Calculated properties

Q: What does PBEsol give for LiLa2AuO2Se2 (P-4m2, tetragonal) (+2.4% (001) biaxial strain)?
A: The E(ε) − E(0) is 8.483 meV per atom and the average of the two in-plane principal stresses (tension taken as positive) is 2.944 GPa.

Q: What does PET-OMAD-S (machine-learned potential) give for 2H-ScCuO2 (P63/mmc) (+2.25% shear strain between [0001] and [11-20])?
A: The E(ε) − E(0) is 0.187 meV per atom and the shear stress τ is 0.323 GPa.

Q: What does r2SCAN give for MgCd3SeTe3 (P3m1) (+1.5% uniaxial strain along [11-20], other dimensions held)?
A: The E(ε) − E(0) is 1.412 meV per atom and the tension-positive uniaxial stress is 0.892 GPa.

Task: estimate the PET-OMat-S+D3(BJ) (machine-learned potential) result for CdI2-type SiS2 ([11-20] axis strained uniaxially by +0.5%).
Answer: E(ε) − E(0) 0.223 meV per atom and tension-positive uniaxial stress 0.811 GPa

Task: estimate the LDA result for Hf3N4 (C2/m, monoclinic) (-2.25% (001) biaxial strain).
Answer: E(ε) − E(0) 18.09 meV per atom and average of the two in-plane principal stresses (tension taken as positive) -10.46 GPa

Q: What does Hartree-Fock give for BaZnO2 (P3121, trigonal) ([1-100] axis strained uniaxially by -1%)?
A: The E(ε) − E(0) is 0.591 meV per atom and the tension-positive uniaxial stress is -1.057 GPa.

Task: estimate the TPSS result for LiScPtSn (F-43m, cubic) (+3% equibiaxial strain in (001), other strain components zero).
Answer: E(ε) − E(0) 20.27 meV per atom and average of the two in-plane principal stresses (tension taken as positive) 6.204 GPa

Q: What does r2SCAN give for CdZn3SeTe3 (Amm2) (+1% biaxial strain in the (010) plane)?
A: The E(ε) − E(0) is 1.647 meV per atom and the average of the two in-plane principal stresses (tension taken as positive) is 0.917 GPa.